| compound | space group | system | theory | remark | result |
|---|---|---|---|---|---|
| Ga-on-Al substitution close to the Al2O3/Al0.25Ga0.75N(0001) heterointerface | - | 3.1 Å into amorphous Al2O3 from interface 2 (N face, (000-1), of Al0.25Ga0.75N), site bonded to 4 O | HSE06 | one site in one model | total spin magnetisation in charge state 0 0.00 μ_B; shortest bond distance from the Ga atom, to a neighbouring O, charge state 0 1.765 Å; intrinsic atomic orbital (IAO) partial charge of Ga in charge state 0 1.17 e |
| W | Im-3m, cubic | [0-11]-oriented step edge, as found on vicinal surfaces inclined toward (100), on the (211) face, non-reconstructed (833) vicinal slab, 1 ML step height, 10.0 Å terrace width | RPBE on rescaled PBEsol geometries | the same calculation in r2SCAN+rVV10 missed its lab check; depends on the convention for the terraces' area, here their perpendicular projection | energy to form one repeat length of step edge 612 meV; step energy per unit length 135.3 meV/Å |
| 4H-SiC | - | boron–sulfur defect pair (B_Si–S_C), 4H polytype, charge 0, spin 1/2, on the hexagonal site of C and the hexagonal site of Si, about Cs symmetry, nucleus: S with 1 B at 2.09 Å and 3 Si at 2.18 to 2.23 Å, part of the defect, 2.23 Å from the atom with the most spin | DD-PBE0 on HSE06 geometries | the cell is far too small for this state; sensitive to the k-mesh | e²Qq/h of ³³S 2.67 MHz; Voronoi atomic spin population ρ 0.023 electrons |
| Ga vacancy near the Si3N4 interface on both polar faces of Al0.25Ga0.75N | - | 3.9 Å deep in Al0.25Ga0.75N from interface 2, the N-polar (000-1) face of Al0.25Ga0.75N in contact with Si3N4, 4-fold N coordinated | HSE06 | one site in one model; a nearby site is lower; a lower state of another sort isn't counted; the defect moves or rebonds away from this site; this method missed its lab check; includes rebonding | vertical trap level above EV of Al0.25Ga0.75N, charge state -1 → -2 2.84 eV; E_rel (q: -1 → -2, after the vertical transition) 0.93 eV; vertical trap level above EV of Al0.25Ga0.75N, charge state -2 → -1 1.35 eV; E_rel (q: -2 → -1, after the vertical transition) 0.56 eV; mass-weighted distortion ΔQ (-1/-2) 20.6 amu^½ Å |